Calculated properties

Calculations on the intermetallic UCuGa (10-10) surface (P6_3/mmc) (7.9 Å film) with DFT-r2SCAN (remark: doubtful: it includes the strain energy of another functional's geometry) yield a γ_surf of 1.58 J m⁻².
Calculations on the (010) surface of Ir2NiCu2Al5 (Amm2) (8.3 Å film) with r2SCAN+rVV10 (remark: doubtful: it includes the strain energy of another functional's geometry) yield a γ_surf of 1.75 J m⁻².
With DFT-PBEsol, we obtain for the AsLa2P (11-20) surface (R-3m) (8.5 Å film) a γ_surf of 1.21 J m⁻².
Calculations on the intermetallic AgAl3 (100) surface (Pmmn) (5.8 Å film) with MACE-MPA-0 (machine-learned potential) yield a γ_surf of 0.81 J m⁻².
Calculations on the intermetallic SrMgPd2 (11-20) surface (R-3m) (4.5 Å film) with DFT-HSE06 (remark: doubtful: it includes the strain energy of another functional's geometry) yield a γ_surf of 0.88 J m⁻².
Calculations on the intermetallic Y5Ir4Ni (110) surface (P4/mmm) (9.4 Å film) with DFT-r2SCAN yield a γ_surf of 1.39 J m⁻².
Calculations on the (100) surface of rhodium germanide (Rh2Ge) (Pnma) (5.4 Å film) with DFT-r2SCAN yield a γ_surf of 1.82 J m⁻².
Calculations on the GeMo3Si5 (010) surface (Imm2) (4.8 Å film) with DFT-HSE06 (remark: doubtful: it includes the strain energy of another functional's geometry) yield a γ_surf of 3.04 J m⁻².
With DFT-HSE06, we obtain for the (11-20) surface of vanadium silver sulfide (V3AgS6) (R-3) (5.5 Å film) (remark: doubtful: it includes the strain energy of another functional's geometry) a γ_surf of 0.18 J m⁻².
With r2SCAN+rVV10+SOC, we obtain for the (010) surface of cesium iridium fluoride (Cs3IrF6) (C2/m) (6.4 Å film) (remark: doubtful: it includes the strain energy of another functional's geometry) a γ_surf of 0.31 J m⁻².
With DFT-PBEsol, we obtain for the (11-20) surface of vanadium tungsten oxide (V6WO12) (R-3) (8.9 Å film) a γ_surf of 0.97 J m⁻².
With DFT-PBEsol, we obtain for the intermetallic Ca3PtAl3Sn2 (10-10) surface (P-62m) (12.5 Å film) a γ_surf of 0.94 J m⁻².
Calculations on the intermetallic InSn3 (0001) surface (P6_3/mmc) (5.5 Å film) with PET-OMAD-S (machine-learned potential) yield a γ_surf of 0.32 J m⁻².
With DFT-PBEsol, we obtain for the BF6K2 (010) surface (Cm) (5.2 Å film) a γ_surf of 0.10 J m⁻².
With DFT-HSE06, we obtain for the intermetallic Zr4Ru (100) surface (I4/m) (11.7 Å film) (remark: doubtful: it includes the strain energy of another functional's geometry) a γ_surf of 2.05 J m⁻².
Calculations on the intermetallic Ni2Cu (001) surface (C2/c) (6.1 Å film) with DFT-HSE06 (remark: doubtful: it includes the strain energy of another functional's geometry) yield a γ_surf of 1.20 J m⁻².